Computed values

With HSE06-D3(BJ)//r²SCAN+rVV10, we obtain for the reaction [C2H3O2]* + Ru(acac)3 → acac* + [C2H3O2]Ru(acac)2 (Ru(acac)3 = tris(acetylacetonato)ruthenium) at a full inhibitor layer of acetic acid (bound by AcOH + OH* → C2H3O2* + H2O; 3.4 per nm²) on amorphous SiO2 surface bearing 4.1 OH groups per nm² (1.45 nm² cell) (remark: not checked against measurements; crowded by its periodic images; from a constrained structure, not a true saddle; one patch of a glass that a learned potential made; the slab has a lower form) an activation barrier from the adsorbed state of 2.57 eV.

Calculations on the reaction SiH2(g) + Cl* → SiH2Cl* (insertion in a surface bond) at a surface Si atom on Cl-terminated Si(110) (1.25 nm² cell) with RPBE//r²SCAN+rVV10 (remark: not checked against measurements; includes the strain of a crowded layer) yield an activation energy from the adsorbed state of 0.65 eV and an activation energy for the back reaction of 2.70 eV.